Simulation summary

According to PET-OMAD-S+D3(BJ) (machine-learned potential), gallium aluminum phosphide (Ga2AlP3) (I-4m2, #119) has an elastic constant C44 of 57.81 GPa, a Poisson's ratio (Hill average) of 0.280, a Vickers hardness (empirical estimate) of 6.634 GPa, a longitudinal speed of sound in a polycrystal of 6.280 km/s, a transverse speed of sound in a polycrystal of 3.472 km/s and an elastic Debye temperature of 426.5 K.
At the PW91 level, Li3In intermetallic (Fm-3m, #225) shows an elastic constant C44 of 27.17 GPa, a Poisson's ratio (Hill average) of 0.258, a longitudinal speed of sound in a polycrystal of 3.827 km/s, a transverse speed of sound in a polycrystal of 2.185 km/s and an elastic Debye temperature of 274.0 K.